DFT results

The (010) surface of Bi3AsS3 [P21/m] (10.3 Å film) was studied in r2SCAN+D3(BJ), where its EA equals 4.53 eV.
Within HISS, the (010) facet of Ga2Sc3N5 [Immm] (4.4 Å thick film) is found to have an EA of 1.93 eV.
A sheet of Pt4S3Se5 [Pm] (1 layer) was studied in rVV10 (remark: doubtful), where its EA equals 4.58 eV.
Within HSE06 hybrid DFT, the (001) facet of RuLiO3 [Pnma] (10.0 Å thick film) (remark: doubtful) is found to have an EA of 5.82 eV.
Within r2SCAN+SOC, the (001) facet of AlAuS2 [C2/c] (14.6 Å thick film) is found to have an EA of 4.02 eV.
Within GAM, the (11-20) surface of KZnP [P63/mmc] (6.1 Å film) is found to have an EA of 2.81 eV.
Within AM05, the (11-20) surface of ScInS2 [P63/mmc] (7.3 Å film) is found to have an EA of 2.90 eV.
The (010) facet of Zn2SnRb2Te4 [C2/m] (4.4 Å thick film) was studied in DFT (PBEsol), where its EA equals 2.91 eV.